Calculated properties

## tetragonal NbScMg4O8 (No. 82)
SevenNet-l3i5 (machine-learned potential) results
lowest optical-branch frequency at the BZ center (negative for an imaginary mode): 107.8 cm-1

## cubic SnNiCuAg (No. 216)
MACE-MPA-0 (machine-learned potential) results
lowest optical-branch frequency at the BZ center (negative for an imaginary mode): 95.87 cm-1